Relaxed structures from a DFT study of the Al vacancy at the perfect basal screw dislocation in AlN (P63mc)

They can include metastable forms and reference structures, such as a clean host or a free molecule. Learned potentials proposed many of the starting structures, and made any amorphous part.

The defect in the dipole's cell (Al287N288, charge +2, net moment 1 μB), relaxed in r2SCAN:
575
Lattice="16.2484 -14.9327 1.5532 16.1962 14.9327 -1.5536 0 0 12.4276" pbc="T T T"
N 22.735 7.173 -0.624
Al 10.142 7.725 -0.639
Al 22.733 5.279 -0.538
N 11.938 7.17 -0.452
Al 20.941 7.771 -0.462
Al 11.949 10.198 -0.476
N 20.941 4.699 -0.363
Al 11.953 5.271 -0.393
N 17.343 7.174 -0.36
Al 15.549 7.756 -0.362
N 15.544 9.654 -0.367
N 20.941 9.667 -0.445
Al 17.338 10.249 -0.354
N 15.556 4.683 -0.279
Al 17.349 5.278 -0.284
N 17.318 12.146 -0.281
Al 15.528 12.729 -0.264
N 11.933 2.201 -0.163
Al 20.906 2.81 -0.231
N 17.342 2.194 -0.114
Al 15.546 2.786 -0.13
N 15.567 -0.294 0.118
N 20.913 -0.327 0.119
Al 17.352 0.295 0.087
Al 22.641 0.32 0.089
Al 11.96 0.296 0.162
N 3.767 2.196 0.185
Al 29.057 2.78 0.218
Al 15.559 -2.193 0.265
Al 20.936 -2.225 0.339
N 11.961 -2.793 0.367
N 10.201 -0.298 0.358
N 25.397 2.111 0.417
N 22.724 -2.829 0.518
Al 10.177 -2.184 0.515
Al 7.444 2.79 0.512
Al 22.726 -4.725 0.566
N 7.443 4.694 0.573
N 10.16 -5.271 0.654
Al 25.446 5.24 0.685
N 26.393 -5.306 0.867
Al 26.388 -2.322 0.937
N 26.482 -0.448 0.888
Al 9.227 5.277 0.948
N 9.217 7.204 0.926
Al 23.651 7.762 0.905
Al 6.537 -4.666 0.952
N 6.521 -2.768 0.976
Al 23.67 2.764 1.043
N 23.661 4.657 0.999
N 20.041 7.175 1.11
Al 12.858 7.737 1.104
N 12.857 9.631 1.087
Al 20.033 10.252 1.125
N 28.18 -2.842 1.181
Al 4.73 -2.197 1.183
N 9.18 2.199 1.235
N 12.857 4.698 1.195
Al 20.049 5.283 1.2
N 14.647 7.168 1.193
Al 18.244 7.764 1.185
N 18.238 9.661 1.192
Al 14.651 10.24 1.182
Al 6.478 0.327 1.31
N 18.26 4.684 1.276
Al 14.657 5.27 1.258
N 14.614 12.142 1.271
Al 18.225 12.735 1.28
N 4.714 -0.3 1.382
Al 28.163 0.275 1.407
N 14.638 2.198 1.438
N 20.057 2.185 1.382
Al 12.848 2.796 1.376
Al 18.252 2.786 1.416
N 31.749 -0.305 1.452
Al 1.106 0.294 1.471
N 14.64 -12.75 1.691
Al 18.236 -12.142 1.707
N 23.482 -0.429 1.708
N 12.878 -0.295 1.731
N 18.272 -0.298 1.664
Al 14.658 0.297 1.653
Al 20.058 0.292 1.661
N 14.659 -2.786 1.835
Al 18.256 -2.198 1.822
N 28.157 2.148 1.776
Al 4.677 2.8 1.779
N 18.249 -10.244 1.85
Al 14.655 -9.655 1.88
Al 20.041 -9.651 1.927
N 14.648 -7.762 1.933
Al 18.247 -7.167 1.931
N 18.253 -5.271 1.916
Al 14.655 -4.681 1.924
N 20.054 -2.788 1.911
Al 12.867 -2.191 1.89
Al 9.222 0.281 1.903
N 6.436 2.184 1.933
N 12.858 -10.265 1.966
N 20.041 -7.756 2.008
Al 12.856 -7.169 2.017
N 12.862 -5.278 2.019
Al 20.045 -4.69 1.976
Al 26.383 2.652 1.988
N 9.236 -2.771 2.115
Al 23.666 -2.292 2.074
Al 6.498 5.258 2.115
N 9.246 -7.79 2.223
Al 23.646 -7.203 2.207
N 23.641 -5.296 2.16
Al 9.247 -4.668 2.217
N 26.347 4.57 2.207
Al 25.423 -4.785 2.353
N 25.434 -2.863 2.433
N 7.457 -5.269 2.479
Al 7.454 -2.18 2.515
N 10.161 4.7 2.545
N 22.746 7.152 2.485
Al 10.135 7.78 2.489
Al 22.761 5.253 2.575
Al 20.95 7.764 2.644
Al 12.017 10.178 2.649
N 3.819 -2.785 2.736
N 7.499 -0.285 2.72
Al 11.947 5.289 2.717
N 11.925 7.207 2.659
N 17.341 7.173 2.744
Al 15.548 7.76 2.746
N 15.539 9.66 2.742
N 20.946 9.661 2.66
Al 29.074 -2.211 2.76
N 22.82 2.156 2.774
Al 10.156 2.805 2.774
N 15.558 4.684 2.826
N 20.974 4.673 2.752
Al 17.35 5.276 2.818
Al 17.337 10.249 2.753
N 17.316 12.146 2.824
Al 15.528 12.736 2.841
N 11.931 2.2 2.941
Al 20.981 2.776 2.893
N 2.013 -0.299 2.996
N 29.014 -0.312 2.971
Al 3.8 0.306 2.982
Al 30.846 0.292 3.02
N 17.342 2.192 2.984
Al 15.548 2.786 2.973
N 17.332 -12.742 3.237
N 15.57 -0.294 3.221
Al 17.356 0.296 3.189
Al 15.553 -12.145 3.259
N 21.025 -0.298 3.254
Al 11.96 0.295 3.267
Al 22.836 0.295 3.319
N 3.767 2.197 3.291
Al 29.088 2.857 3.321
N 15.557 -10.25 3.414
Al 17.351 -9.65 3.41
N 17.356 -2.783 3.383
Al 15.561 -2.193 3.37
N 20.951 -10.233 3.479
Al 11.941 -9.665 3.54
N 17.347 -7.755 3.477
Al 15.556 -7.16 3.479
N 15.559 -5.268 3.475
N 20.961 -5.274 3.547
Al 17.351 -4.68 3.46
N 11.962 -2.793 3.472
Al 20.972 -2.203 3.457
N 10.201 -0.301 3.463
N 11.937 -7.772 3.577
Al 20.948 -7.177 3.575
Al 11.958 -4.682 3.576
Al 10.177 -2.185 3.62
Al 7.443 2.789 3.618
N 22.745 -7.771 3.744
Al 10.154 -7.16 3.747
Al 22.746 -4.693 3.705
N 22.774 -2.781 3.657
N 7.443 4.692 3.679
N 10.161 -5.268 3.755
N 25.635 1.999 3.754
Al 25.466 5.273 3.791
N 26.382 -5.145 4.006
Al 26.373 -2.853 4.021
Al 9.226 5.278 4.049
N 9.218 7.201 4.021
Al 23.652 7.772 4.007
Al 6.54 -4.667 4.055
N 6.522 -2.769 4.08
N 23.7 4.641 4.135
N 20.039 7.173 4.208
Al 12.855 7.748 4.232
N 12.858 9.644 4.219
Al 20.033 10.253 4.228
N 28.184 -2.831 4.279
Al 4.731 -2.197 4.288
N 9.179 2.195 4.338
Al 23.672 2.759 4.306
N 12.856 4.696 4.293
Al 20.044 5.279 4.295
N 14.645 7.171 4.298
Al 18.243 7.764 4.288
N 18.238 9.66 4.297
Al 14.65 10.249 4.3
Al 6.478 0.326 4.417
N 26.226 0.839 4.356
N 18.254 4.686 4.378
Al 14.655 5.273 4.362
N 14.613 12.152 4.374
Al 18.225 12.737 4.385
N 4.714 -0.301 4.487
N 31.756 -0.298 4.547
Al 28.188 0.476 4.499
N 14.637 2.198 4.54
N 20.041 2.188 4.471
Al 12.848 2.795 4.478
Al 18.243 2.788 4.51
Al 1.109 0.298 4.573
N 14.641 -12.742 4.799
Al 18.237 -12.139 4.813
N 12.878 -0.297 4.835
N 18.277 -0.297 4.76
Al 14.658 0.296 4.755
Al 20.061 0.299 4.757
N 14.66 -2.786 4.939
Al 18.261 -2.197 4.924
N 28.238 2.33 4.917
Al 4.678 2.801 4.885
N 18.249 -10.241 4.955
Al 14.673 -9.631 4.98
Al 20.042 -9.648 5.032
N 14.657 -7.745 5.036
Al 18.248 -7.165 5.037
N 18.255 -5.269 5.02
Al 14.656 -4.68 5.028
N 20.059 -2.788 5.007
Al 12.868 -2.193 4.995
N 23.767 -0.278 5.041
Al 9.221 0.278 5.008
N 6.435 2.181 5.039
N 12.876 -10.209 5.057
N 20.043 -7.752 5.113
Al 12.86 -7.164 5.115
N 12.863 -5.274 5.119
Al 20.046 -4.687 5.081
N 9.237 -2.771 5.22
Al 23.696 -2.174 5.22
Al 6.499 5.258 5.222
N 9.25 -7.77 5.32
Al 23.652 -7.193 5.322
N 23.663 -5.285 5.283
Al 9.25 -4.668 5.323
Al 26.471 2.888 5.278
N 26.396 4.735 5.323
N 7.458 -5.263 5.584
Al 25.426 -4.741 5.616
N 25.468 -2.791 5.602
Al 7.455 -2.181 5.621
N 10.159 4.691 5.647
N 22.738 7.173 5.582
Al 10.141 7.744 5.608
Al 22.736 5.284 5.683
Al 20.94 7.77 5.746
N 3.819 -2.785 5.84
N 7.499 -0.286 5.827
Al 11.951 5.275 5.824
N 11.935 7.174 5.769
N 17.34 7.175 5.849
N 15.543 9.66 5.848
N 20.942 9.665 5.765
Al 11.943 10.241 5.753
Al 29.075 -2.178 5.863
N 22.674 2.173 5.89
Al 10.155 2.799 5.878
N 15.553 4.685 5.931
N 20.947 4.696 5.855
Al 17.345 5.278 5.921
Al 15.547 7.761 5.851
Al 17.339 10.25 5.859
N 17.319 12.147 5.928
Al 15.529 12.734 5.948
N 29.038 -0.269 6.002
Al 25.326 0.459 6.032
N 11.932 2.197 6.045
Al 20.905 2.806 6.002
N 2.014 -0.298 6.099
Al 3.801 0.307 6.088
Al 30.862 0.301 6.118
N 17.336 2.193 6.084
Al 15.542 2.787 6.076
N 17.335 -12.738 6.343
N 15.569 -0.295 6.324
Al 17.354 0.295 6.289
Al 15.557 -12.135 6.371
N 20.942 -0.314 6.368
Al 11.96 0.293 6.372
Al 22.678 0.311 6.436
N 3.77 2.197 6.397
N 15.557 -10.24 6.52
Al 17.354 -9.648 6.517
N 17.357 -2.783 6.485
Al 15.561 -2.193 6.474
Al 29.124 2.849 6.487
N 20.951 -10.233 6.584
N 17.349 -7.753 6.583
Al 15.559 -7.154 6.588
N 15.559 -5.264 6.583
Al 17.352 -4.679 6.565
N 11.963 -2.794 6.577
Al 20.953 -2.213 6.566
N 10.201 -0.303 6.568
Al 11.996 -9.62 6.659
N 11.961 -7.738 6.687
Al 20.95 -7.177 6.682
N 20.958 -5.273 6.652
Al 11.96 -4.684 6.682
Al 10.178 -2.187 6.727
N 25.369 2.279 6.721
Al 7.441 2.781 6.723
Al 22.74 -4.682 6.811
N 22.758 -2.775 6.755
N 7.438 4.679 6.783
N 22.747 -7.772 6.851
Al 10.162 -7.159 6.857
N 10.162 -5.265 6.861
Al 25.438 5.309 6.908
N 26.395 -5.284 7.127
N 9.211 7.162 7.133
Al 23.642 7.782 7.117
Al 6.538 -4.664 7.161
N 6.521 -2.767 7.186
Al 26.403 -2.185 7.208
N 23.65 4.715 7.236
Al 9.223 5.259 7.157
Al 23.624 2.833 7.338
N 20.034 7.185 7.317
Al 12.849 7.755 7.327
N 12.847 9.652 7.305
Al 20.031 10.255 7.336
N 28.179 -2.791 7.383
Al 4.73 -2.197 7.394
N 26.418 -0.295 7.367
N 9.179 2.191 7.445
N 12.858 4.686 7.402
Al 20.03 5.295 7.405
N 14.642 7.173 7.404
Al 18.238 7.768 7.395
N 18.237 9.663 7.404
Al 14.643 10.241 7.402
Al 6.476 0.323 7.525
N 18.243 4.691 7.485
Al 14.651 5.274 7.468
N 14.629 12.138 7.483
Al 18.224 12.735 7.492
N 4.713 -0.301 7.594
N 31.762 -0.302 7.649
Al 28.172 0.314 7.613
N 14.637 2.195 7.647
N 20.005 2.194 7.585
Al 12.847 2.789 7.586
Al 18.219 2.794 7.621
Al 1.113 0.295 7.679
N 14.672 -12.738 7.922
Al 18.239 -12.139 7.921
N 12.877 -0.298 7.94
N 18.249 -0.3 7.873
Al 14.656 0.294 7.86
Al 20.02 0.302 7.873
N 14.661 -2.784 8.045
Al 18.249 -2.199 8.032
N 28.133 2.212 7.978
Al 4.678 2.799 7.993
N 18.25 -10.241 8.063
Al 14.682 -9.629 8.099
Al 20.042 -9.649 8.138
N 14.662 -7.742 8.146
Al 18.248 -7.167 8.144
N 18.251 -5.271 8.128
Al 14.658 -4.677 8.137
N 20.045 -2.794 8.116
Al 12.868 -2.194 8.101
N 23.734 -0.28 8.092
Al 9.221 0.275 8.114
N 6.435 2.177 8.148
N 12.89 -10.208 8.195
N 20.042 -7.755 8.218
Al 12.868 -7.152 8.233
N 12.865 -5.265 8.232
Al 20.042 -4.692 8.189
N 9.237 -2.771 8.327
Al 23.673 -2.2 8.324
Al 26.366 2.842 8.252
Al 6.499 5.255 8.323
N 9.24 -7.739 8.433
Al 23.664 -7.187 8.426
N 23.676 -5.277 8.377
Al 9.248 -4.668 8.43
N 26.375 4.713 8.414
N 7.453 -5.254 8.692
Al 25.466 -4.693 8.653
N 25.457 -2.784 8.706
Al 7.454 -2.183 8.729
N 22.729 7.19 8.698
Al 10.136 7.738 8.696
N 10.162 4.68 8.756
Al 22.721 5.302 8.792
N 3.819 -2.783 8.947
N 7.499 -0.288 8.935
Al 11.951 5.271 8.928
N 11.934 7.171 8.87
Al 20.934 7.779 8.857
N 20.939 9.673 8.875
Al 11.94 10.22 8.85
Al 29.091 -2.206 8.978
Al 25.435 0.27 8.959
N 22.659 2.185 8.955
Al 10.157 2.793 8.986
N 15.55 4.686 9.038
N 20.934 4.705 8.961
Al 17.34 5.281 9.031
N 17.34 7.176 8.957
Al 15.546 7.759 8.957
N 15.542 9.655 8.953
Al 17.336 10.249 8.966
N 17.322 12.145 9.038
N 29.087 -0.306 9.137
Al 20.896 2.812 9.1
Al 15.532 12.729 9.055
N 2.014 -0.3 9.209
Al 3.8 0.306 9.196
Al 30.87 0.293 9.226
N 11.935 2.193 9.155
N 17.325 2.195 9.197
Al 15.535 2.788 9.185
N 15.557 -0.297 9.434
Al 17.336 0.297 9.399
N 17.345 -12.741 9.455
Al 15.571 -12.138 9.488
N 20.942 -0.309 9.463
Al 11.961 0.29 9.48
Al 22.693 0.326 9.501
N 3.771 2.196 9.507
N 15.566 -10.244 9.634
Al 17.357 -9.648 9.628
N 17.349 -2.787 9.593
Al 15.556 -2.194 9.583
Al 29.062 2.797 9.552
N 20.949 -10.235 9.691
N 17.349 -7.755 9.692
Al 15.558 -7.159 9.701
N 15.556 -5.267 9.693
Al 17.348 -4.683 9.673
N 11.964 -2.79 9.687
Al 20.943 -2.212 9.668
N 10.2 -0.301 9.677
Al 11.971 -9.624 9.77
N 11.953 -7.739 9.796
Al 20.949 -7.182 9.786
N 20.956 -5.282 9.756
Al 11.96 -4.68 9.793
Al 10.177 -2.187 9.835
N 25.39 2.167 9.757
Al 7.441 2.782 9.83
Al 22.744 -4.697 9.902
N 22.737 -2.792 9.854
N 7.437 4.681 9.889
N 22.745 -7.776 9.95
Al 10.158 -7.149 9.968
N 10.162 -5.258 9.972
Al 25.44 5.294 10.002
N 26.39 -5.292 10.206
N 9.211 7.158 10.234
Al 23.643 7.782 10.226
Al 6.536 -4.662 10.27
N 6.521 -2.766 10.295
Al 26.396 -2.232 10.311
N 23.657 4.69 10.326
Al 9.223 5.256 10.26
Al 23.645 2.802 10.381
N 20.033 7.186 10.428
Al 12.853 7.745 10.427
N 12.851 9.64 10.409
Al 20.03 10.256 10.446
N 28.181 -2.816 10.498
Al 4.729 -2.198 10.503
N 26.425 -0.346 10.454
N 12.859 4.685 10.51
Al 20.028 5.296 10.514
N 14.646 7.169 10.513
Al 18.238 7.768 10.505
N 18.236 9.663 10.513
Al 14.645 10.234 10.505
Al 6.476 0.324 10.633
N 9.18 2.195 10.555
N 18.242 4.691 10.593
Al 14.654 5.271 10.578
N 14.63 12.132 10.592
Al 18.224 12.735 10.601
N 4.712 -0.301 10.703
Al 28.172 0.272 10.713
N 20.002 2.194 10.689
Al 12.849 2.788 10.695
Al 18.219 2.795 10.728
N 31.763 -0.305 10.765
Al 1.112 0.295 10.789
N 14.64 2.196 10.76
N 14.645 -12.741 11.013
Al 18.241 -12.141 11.031
N 18.24 -0.304 10.974
Al 14.656 0.295 10.973
Al 20.007 0.301 10.962
Al 18.244 -2.202 11.138
N 12.877 -0.296 11.052
N 28.135 2.169 11.084
Al 4.678 2.799 11.101
N 18.25 -10.243 11.173
Al 20.042 -9.652 11.246
Al 14.664 -9.649 11.202
N 18.247 -5.275 11.235
Al 14.656 -4.679 11.247
N 14.66 -2.784 11.157
N 20.036 -2.802 11.218
Al 12.867 -2.192 11.212
N 23.706 -0.31 11.156
Al 9.222 0.278 11.223
N 12.869 -10.248 11.288
N 14.653 -7.756 11.253
N 20.04 -7.759 11.324
Al 12.862 -7.159 11.341
Al 18.246 -7.17 11.252
N 12.863 -5.27 11.342
Al 20.038 -4.699 11.289
N 6.436 2.18 11.257
Al 26.372 2.796 11.302
N 9.237 -2.77 11.437
Al 23.659 -2.223 11.412
Al 6.498 5.255 11.431
N 9.239 -7.75 11.54
Al 23.659 -7.204 11.524
N 23.663 -5.301 11.477
Al 9.248 -4.667 11.541
N 26.368 4.669 11.507
Al 25.453 -4.732 11.722
N 7.454 -5.254 11.801
N 25.433 -2.837 11.793
Al 7.454 -2.183 11.837
Al 25.392 0.274 11.947
N 10.159 4.695 11.869
N 7.499 -0.287 12.042
N 22.666 2.173 12.038
N 3.818 -2.782 12.058
Al 29.089 -2.231 12.084
Al 10.156 2.801 12.096
N 2.011 -0.299 12.32
N 29.072 -0.331 12.263
Al 3.799 0.305 12.305
Al 30.865 0.287 12.337
N 17.334 -12.741 12.559
Al 15.551 -12.144 12.584
N 15.555 -10.25 12.739
Al 17.35 -9.652 12.734
N 17.354 -2.785 12.707
N 20.95 -10.235 12.8
N 17.346 -7.757 12.8
Al 15.553 -7.166 12.806
N 15.557 -5.272 12.8
Al 17.349 -4.683 12.782
Al 11.963 -9.652 12.866
N 11.949 -7.762 12.901
Al 20.942 -7.187 12.893
N 20.941 -5.289 12.862
Al 11.957 -4.684 12.902
N 22.743 -7.776 13.059
Al 10.156 -7.167 13.077
